{"formula": "MoH2(EtCp) adsorbed on Mo(110)", "xc": "r2SCAN+rVV10//rev-vdW-DF2", "remark": "the same calculation in rev-vdW-DF2 missed its lab check", "energy of formation from Mo(s), CH₄(g) and H₂(g) [eV]": 4.83}
{"formula": "C36 NbZn2", "sg": "P63/mmc", "xc": "r2SCAN+rVV10//rev-vdW-DF2", "remark": "not checked against measurements", "ΔfG at T = 200 °C within the harmonic approximation [eV atom⁻¹]": -0.201, "ΔfG at T = 300 °C within the harmonic approximation [eV atom⁻¹]": -0.192, "ΔfG at T = 400 °C within the harmonic approximation [eV atom⁻¹]": -0.183}